- PrPS4 (I4_1/acd): r2SCAN average QTAIM atomic volume of Pr 20.0 Å^3, average QTAIM atomic volume of P 10.0 Å^3, average QTAIM atomic volume of S 29.5 Å^3
- CsNaTeCl6 (P312): r2SCAN+rVV10 shifted to the HSE06 gap refractive index perpendicular to the c axis at 589 nm 1.92, refractive index n in the crystallographic c direction at λ = 589 nm 1.93
- Na4PbS4 (P-42_1c): r2SCAN shifted to the HSE06 gap calculated optical absorption onset relative to Eg 0.07 eV, E_onset (direct absorption, α = 10/μm) 2.82 eV, α_dir(589 nm) 0.00 per μm, theoretical maximum power conversion efficiency of a 0.5 μm thick solar cell from direct absorption 13.0 %
- Rb2PbPdF6 (Fm-3m): r2SCAN E_above_hull 52 meV/atom, cohesive energy per atom 3.75 eV atom⁻¹, density 5.28 g/cc, formation energy per atom including spin-orbit coupling -2.344 eV atom⁻¹